Calculated properties

Al2FeZr6 in P-62m, neutral point defect V_Al, 27 atoms per supercell / PBEsol / N(E) within ~0.4 eV of EF: 1.127 states/eV per atom
InBi in P4/nmm, As substituting for Bi, 1 in 16 / PBEsol / N(E) within ~0.4 eV of EF: 0.353 states/eV per atom
ordered Mg0.25Zn0.75Se0.75Te0.25 (11-20) surface in R3m, 6.2 Å thick / HISS+SOC / theoretical smallest valence-to-conduction band gap at the same k-point: 3.125 eV
HfIn2O5 (001) surface in Cmcm, 10.7 Å thick / GW (G0W0@PBEsol) / theoretical band gap Eg: 3.9 eV
La6As2SbBi3 in C2/m / r2SCAN / average distance between Bi and its 6 nearest neighbours: 3.305 Å
PbSrH6 in R-3 / PBEsol / theoretical band gap Eg: 0.0 eV
InGaP2 in R-3m, (11-20) surface, 9.9 Å film / vdW-DF3-opt2 / theoretical band gap Eg: 0.6 eV [expt.: InGaP2 (phase not stated): band gap 1.83 eV (p-type layer in tandem cell)]
NiMg11Sr in P-1 / vdW-DF2 / N(E) within ~0.4 eV of EF: 0.529 states/eV per atom
HgSbTeI in Cm / TASK / hole effective mass (harmonic mean over directions): 0.383 m_0
Sc2Co2Si in C2/c, (010) surface, 10.0 Å film / r²SCAN+rVV10 (remark: doubtful: it includes the strain energy of another functional's geometry) / E_surf: 2.0 J/m2
Ti5SiO12 in P1 / PBEsol / volume per atom: 18 Å3/atom
ordered W0.5Mo0.5O2 in C2/m, point defect Sb_Mo, substitution level 1/6 / r²SCAN-L (remark: doubtful: it includes the strain energy of another functional's geometry) / substitution energy: 4.0 eV
Hf3TiS2Se6 in C2/m, sheet, 2 layers / r2SCAN / ionisation energy: 5.8 eV
CuAu-type IrNb / vdW-DF3-opt1 / N(E) within ~0.4 eV of EF: 0.852 states/eV per atom
Sb6SeTe8 in C2/m, two-dimensional crystal, 2L / r²SCAN+D3(BJ) / hole effective mass (harmonic mean over directions): 0.539 m_0
NbAsO5 (100) surface in P4/n, 16.5 Å thick / HSE12+SOC / theoretical smallest valence-to-conduction band gap at the same k-point: 4.718 eV
PtRbO6I (11-20) surface in P312, 7.8 Å thick / HSE06 / ionisation energy: 6.9 eV
Ni2Ru3Fe3Co8 in Fmm2 / HSE06 (remark: doubtful: it includes the strain energy of another functional's geometry) / formation enthalpy: 0.1 eV per atom
Ca7Ba2 (10-11) surface in P-31m, 10.1 Å thick / PBEsol / N(E) within ~0.2 eV of EF: 1.552 states/eV per atom
Ga6RhIr2 in P-3m1 / r2SCAN / N(E) within ~0.4 eV of EF: 0.401 states/eV per atom
ScGa2CrO6 in R3 / HSE06 / formation enthalpy: -2.5 eV per atom
MnK2H6 in Fm-3m / PET-OMat-S (machine-learned potential) / isotropic aggregate VP: 3.881 km s⁻¹ / polycrystalline transverse sound velocity: 2.120 km s⁻¹ / elastic Debye temperature θD: 282.7 K
Rb2AgTaS4 in Fddd, (010) surface, 13.5 Å film / PBEsol / electron affinity χ: 2.9 eV
NbWS2Se2 in P3m1, neutral Nb vacancy (next to 6 Se), 48-atom cell / HSE06 / N(E) within ~0.4 eV of EF: 0.221 states/eV per atom